Computed values

At the r2SCAN level, Sb segregated at the Σ9 (221)[1-10] symmetric tilt grain boundary in fcc Cu (Cu substitutional site, 0.5 Å off the boundary plane, 1 solute/0.77 nm²) (remark: this method missed its lab check) shows a solute segregation energy, referenced to a substitutional site in bulk Cu (negative values favour segregation) of -0.35 eV.